Ga3AlP4 (P-43m), Li on Ga's site, an ordered alloy by r2SCAN → d$_{NN}$(Li–P) at q = -1 2.36 Å, off-centre displacement of the Li atom at charge -1 0.06 Å, d$_{NN}$(Li–P) at q = -2 2.36 Å, off-centre displacement of the Li atom at charge -2 0.01 Å